| Crystal | Case | Functional | Remark | z$_{max}$(molecules) − z$_{max}$(uncoated surface), excluding H atoms [Å] |
|---|---|---|---|---|
| pristine (10-10) face of AlN | ordered monolayer of the carboxylic acid C7H5F9O2 (R-COOH → RCOO* + H*, R = 1H,1H,2H,2H-perfluorohexyl, H* on a surface anion), packing density 2.59 molecules/nm², 2 per supercell | rev-vdW-DF2 | this kind of calculation missed its lab check | 7.4 |